Calculated properties

We ran rev-vdW-DF2 on the reaction Co(CH2CHCH2)(CO)3* + O* → Co(CH2CHCH2)(CO)2* + CO2* on Co(0001) (remark: the saddle is only one stage's, and another may be higher; DFT didn't follow the whole path) and found that its length of the breaking Co-C bond in the transition state is 1.91 angstrom, its C-O bond length in the transition state (forming bond) is 1.71 angstrom, its absolute value of the transition-state imaginary frequency, frozen slab is 397 cm^-1, its Q_ads^TS (Bader, net) is -1.74 e and its ZPE correction to Ea,fwd is 0.01 eV.
When bond scission in Co(CO)₃(NO)* to give Co(CO)₂(NO)* and CO* on Si-terminated CoSi₂(111) with a pre-existing H adlayer of 8.1 atoms per nm² (1.12 nm² cell) is calculated with rev-vdW-DF2 (remark: counts from the reactant's rearranged layer; the top may be too high, as its layer is in a higher form than the reactant's), the length of the breaking Co-C bond in the transition state is 2.50 angstrom, the absolute value of the transition-state imaginary frequency, frozen slab is 100 cm^-1, the Q_ads^TS (Bader, net) is -0.95 e and the ZPE correction to Ea,fwd is -0.05 eV.